Calculated properties

* Cd6S2Se3Te (space group P3m1, #156): hybrid DFT (HSE06) computed widest DOS gap near the Fermi level E_F 0.704 eV, computed highest occupied to lowest unoccupied eigenvalue gap 0.704 eV
* Pb5Sn3SSe7 (space group Pm), neutral Sn interstitial, 32-atom cell: hybrid DFT (HSE06) computed widest DOS gap near the Fermi level E_F 0.638 eV, computed highest occupied to lowest unoccupied eigenvalue gap 0.000 eV